DFT results

Mn6Co4Al5 in I4/mmm
functional: r2SCAN
total density of states (TDOS) at EF: 0.33 per eV per atom